According to ωB97M-V/SMD//B3LYP-D4, the first intermediate in the aqueous cleavage of the Ge-Ge bond of Ge(GeH3)(OH)2-GeH3 (a cluster model of germanium) by OH⁻ (1 further explicit water, etchant at 1 mol/L, associative path; at this point: adduct) has a Ge-Ge WBO (bond to leaving group) of 0.90, a partial charge on the central Ge from IAO population analysis of 0.97 e and a partial charge on the leaving germanium from intrinsic atomic orbital analysis of 0.19 e.
According to ωB97M-V/SMD//B3LYP-D4, the first transition state in the aqueous cleavage of the Ge-Ge bond of Ge(GeH3)(OH)F-GeH3 (a cluster model of germanium) by F⁻ (3 further explicit waters, etchant at 1 mol/L, associative path; at this point: Ge-F forms) has a Ge-Ge WBO (bond to leaving group) of 0.92, a partial charge on the central Ge from IAO population analysis of 0.99 e, a partial charge on the leaving germanium from intrinsic atomic orbital analysis of 0.25 e and a Ge-F WBO (bond being formed) of 0.04.
According to ωB97M-V/SMD//B3LYP-D4, the intermediate in the aqueous cleavage of the Ge-Ge bond of GeH2(GeH3)-GeH3 (a cluster model of germanium) by HF2⁻ (4 further explicit waters, etchant at 1 mol/L, direct path with no adduct; at this point: with the bond broken and a new group on the center) has a Ge-Ge WBO (bond to leaving group) of 0.08, a partial charge on the central Ge from IAO population analysis of 0.66 e, a partial charge on the leaving germanium from intrinsic atomic orbital analysis of -0.31 e and a Wiberg bond index of the newly formed Ge–F bond of 0.48.
According to ωB97M-V/SMD//B3LYP-D4, the first transition state in the aqueous cleavage of the Ge-Ge bond of Ge(OGeH3)3-GeH3 (a cluster model of germanium under its native oxide) by HF2⁻ (3 further explicit waters, etchant at 1 mol/L, associative path; at this point: Ge-F forms) has a Ge-Ge WBO (bond to leaving group) of 0.91, a partial charge on the central Ge from IAO population analysis of 1.30 e, a partial charge on the leaving germanium from intrinsic atomic orbital analysis of 0.32 e and a Ge-F WBO (bond being formed) of 0.10.
According to ωB97M-V/SMD//B3LYP-D4, the second transition state in the aqueous oxidation of the Ge-Ge bond of GeH(GeH3)(OH)-GeH3 (a cluster model of germanium) by peracetic acid with HF (3 further explicit waters, etchant at 1 mol/L, its parts already together, multistep oxidation; at this point: 2 Ge-O bonds form, Ge-Ge breaks and O-O breaks) (remark: probably too high, as this functional overestimates saddles with a long O-O bond) has a Ge-Ge WBO (bond to leaving group) of 0.65, a partial charge on the central Ge from IAO population analysis of 0.64 e, a partial charge on the leaving germanium from intrinsic atomic orbital analysis of 0.34 e and a Ge-O WBO (bond being formed) of 0.08.
According to ωB97M-V/SMD//B3LYP-D4, the second transition structure in the aqueous cleavage of the germanium-germanium bond of Ge(GeH₃)(OH)₂-GeH₃ (a cluster model of germanium) by OH⁻ (4 further explicit waters, etchant at 1 mol/L, associative path; at this point: Ge-Ge breaks) has a Ge-Ge WBO (bond to leaving group) of 0.19, a partial charge on the central Ge from IAO population analysis of 1.28 e and a partial charge on the leaving germanium from intrinsic atomic orbital analysis of -0.37 e.
At the ωB97M-V/SMD//B3LYP-D4 level, the second transition state in the aqueous oxidation of the Ge-Ge bond of GeH(OH)2-GeH3 (a cluster model of germanium) by ClO⁻ (3 further explicit waters, etchant at 1 mol/L, multistep oxidation; at this point: Ge-O forms, Ge-Ge breaks and O-Cl breaks) shows a Ge-Ge WBO (bond to leaving group) of 0.66, a partial charge on the central Ge from IAO population analysis of 1.15 e and a partial charge on the leaving germanium from intrinsic atomic orbital analysis of 0.25 e.
According to ωB97M-V/SMD//B3LYP-D4, the first transition state in the aqueous cleavage of the Ge-Ge bond of Ge(OH)-Ge at a corner of a ten-atom cage cut from germanium and capped with H, as on a (111) face (a cluster model of germanium) by OH⁻ (3 further explicit waters, etchant at 1 mol/L, direct path with no adduct; at this point: Ge-O forms and Ge-Ge breaks) (remark: the vibrations don't confirm a saddle) has a Ge-Ge WBO (bond to leaving group) of 0.18, a partial charge on the central Ge from IAO population analysis of 0.83 e, a partial charge on the leaving germanium from intrinsic atomic orbital analysis of -0.32 e and a Ge-O WBO (bond being formed) of 0.60.